Computed values

With r2SCAN+rVV10, we obtain for CaY2Bi2 in P4/mbm an Im ε$_{inter}$ at ħω = 3 eV of 13 and an Im ε$_{inter}$ at ħω = 5 eV of 8.6.

With DFT-r2SCAN, we obtain for BaZrIr in P4/nmm an Im ε$_{inter}$ at ħω = 3 eV of 11 and an Im ε$_{inter}$ at ħω = 5 eV of 8.6.

Calculations on Ti6GeTe2 in P-62m with DFT-r2SCAN yield an Im ε$_{inter}$ at ħω = 0.5 eV of 63, an Im ε$_{inter}$ at ħω = 0.75 eV of 39, an Im ε$_{inter}$ at ħω = 1 eV of 37, an Im ε$_{inter}$ at ħω = 1.25 eV of 38, an Im ε$_{inter}$ at ħω = 1.5 eV of 35 and an Im ε$_{inter}$ at ħω = 2 eV of 22.

With r2SCAN+rVV10, we obtain for BiThTe in P4/nmm an Im ε$_{inter}$ at ħω = 3 eV of 16 and an Im ε$_{inter}$ at ħω = 5 eV of 11.

Calculations on Ba2MgZn5 in P1 with DFT-r2SCAN yield an Im ε$_{inter}$ at ħω = 0.5 eV of 72, an Im ε$_{inter}$ at ħω = 0.75 eV of 53, an Im ε$_{inter}$ at ħω = 1 eV of 41, an Im ε$_{inter}$ at ħω = 1.25 eV of 31, an Im ε$_{inter}$ at ħω = 1.5 eV of 24 and an Im ε$_{inter}$ at ħω = 2 eV of 17.

With DFT-r2SCAN, we obtain for Sr$_{2}$Cu$_{3}$Si$_{5}$ (strontium copper silicide) in Ibam an Im ε$_{inter}$ at ħω = 0.5 eV of 85, an Im ε$_{inter}$ at ħω = 0.75 eV of 47, an Im ε$_{inter}$ at ħω = 1 eV of 27, an Im ε$_{inter}$ at ħω = 1.25 eV of 17, an Im ε$_{inter}$ at ħω = 1.5 eV of 14 and an Im ε$_{inter}$ at ħω = 2 eV of 19.

With DFT-r2SCAN, we obtain for the Y-Ir-Cu compound Y$_{2}$Ir$_{2}$Cu in C2/c an Im ε$_{inter}$ at ħω = 3 eV of 14 and an Im ε$_{inter}$ at ħω = 5 eV of 7.7.

With DFT-r2SCAN, we obtain for the Zr-Rh-Zn compound ZrRhZn$_{4}$ in F-43m an Im ε$_{inter}$ at ħω = 3 eV of 22 and an Im ε$_{inter}$ at ħω = 5 eV of 8.9.

With DFT-r2SCAN, we obtain for Li$_{2}$Ce$_{2}$Ge$_{3}$ (lithium cerium germanide) in Cmcm an Im ε$_{inter}$ at ħω = 0.5 eV of 32, an Im ε$_{inter}$ at ħω = 0.75 eV of 19, an Im ε$_{inter}$ at ħω = 1 eV of 16, an Im ε$_{inter}$ at ħω = 1.25 eV of 16, an Im ε$_{inter}$ at ħω = 1.5 eV of 15 and an Im ε$_{inter}$ at ħω = 2 eV of 18.

With DFT-r2SCAN, we obtain for CaCu4As3 in P4/mmm an Im ε$_{inter}$ at ħω = 0.5 eV of 44, an Im ε$_{inter}$ at ħω = 0.75 eV of 14, an Im ε$_{inter}$ at ħω = 1 eV of 16, an Im ε$_{inter}$ at ħω = 1.25 eV of 17, an Im ε$_{inter}$ at ħω = 1.5 eV of 13 and an Im ε$_{inter}$ at ħω = 2 eV of 11.

Calculations on Mg$_{6}$Cu$_{16}$Si$_{7}$ (magnesium copper silicide) in Fm-3m with DFT-r2SCAN yield an Im ε$_{inter}$ at ħω = 0.5 eV of 85, an Im ε$_{inter}$ at ħω = 0.75 eV of 44, an Im ε$_{inter}$ at ħω = 1 eV of 43, an Im ε$_{inter}$ at ħω = 1.25 eV of 25, an Im ε$_{inter}$ at ħω = 1.5 eV of 20 and an Im ε$_{inter}$ at ħω = 2 eV of 30.

With DFT-r2SCAN, we obtain for LiNb$_{8}$O$_{10}$ (lithium niobium oxide) in I4$_{1}$/amd an Im ε$_{inter}$ at ħω = 3 eV of 12 and an Im ε$_{inter}$ at ħω = 5 eV of 8.2.

With DFT-r2SCAN, we obtain for Ti$_{4}$AlC$_{2}$Se in P-6m2 an Im ε$_{inter}$ at ħω = 0.5 eV of 45, an Im ε$_{inter}$ at ħω = 0.75 eV of 47, an Im ε$_{inter}$ at ħω = 1 eV of 33, an Im ε$_{inter}$ at ħω = 1.25 eV of 28, an Im ε$_{inter}$ at ħω = 1.5 eV of 21 and an Im ε$_{inter}$ at ħω = 2 eV of 17.

Calculations on Mg5Rh2Zn5 in C2/m with DFT-r2SCAN yield an Im ε$_{inter}$ at ħω = 3 eV of 12 and an Im ε$_{inter}$ at ħω = 5 eV of 4.7.

With r2SCAN+rVV10, we obtain for HgCd$_{4}$Po$_{5}$ in R3m an Im ε$_{inter}$ at ħω = 0.5 eV of 4.6, an Im ε$_{inter}$ at ħω = 0.75 eV of 3.6, an Im ε$_{inter}$ at ħω = 1 eV of 3.3, an Im ε$_{inter}$ at ħω = 1.25 eV of 4.4, an Im ε$_{inter}$ at ħω = 1.5 eV of 4.8 and an Im ε$_{inter}$ at ħω = 2 eV of 11.

Calculations on Al$_{5}$Se$_{8}$ (aluminum selenide) in F-43m with DFT-r2SCAN yield an Im ε$_{inter}$ at ħω = 0.5 eV of 14, an Im ε$_{inter}$ at ħω = 0.75 eV of 4.1, an Im ε$_{inter}$ at ħω = 1 eV of 3.6, an Im ε$_{inter}$ at ħω = 1.25 eV of 2.3, an Im ε$_{inter}$ at ħω = 1.5 eV of 0.68 and an Im ε$_{inter}$ at ħω = 2 eV of 0.10.